{"formula": "amorphous HfO2 with 6.7 OH per nm²", "case": "GaCl3 adsorbed on a full inhibitor layer of (dimethylamino)trimethylsilane (bound by SiMe3(NMe2) + H* → SiC3H9* + C2H7N; 2.5 per nm²), less one molecule per cell,, 1.19 nm² cell", "xc": "optB88-vdW//r²SCAN+rVV10", "remark": "not checked against measurements; one patch of a glass that a learned potential made", "adsorption energy for molecular (undissociated) adsorption, negative if favorable [eV]": -1.87}
{"formula": "pristine W(110)", "case": "H2 adsorbed on a full inhibitor layer of (dimethylamino)trimethylsilane (bound by SiMe3(NMe2) → SiC5H14N* + ½ H2; 2.0 per nm²), 1.48 nm² surface unit cell", "xc": "optB88-vdW//r²SCAN+rVV10", "remark": "r2SCAN+rVV10 missed its lab check on layers' densities and losses", "adsorption energy for molecular (undissociated) adsorption, negative if favorable [eV]": -0.07}